AgAuZnSiS4 (I-4), +2% biaxial strain in the (001) plane by MGGAC -> computed band gap 1.6 eV
monochlorogermane (Cmc21, orthorhombic) by TASK -> computed band gap 6.8 eV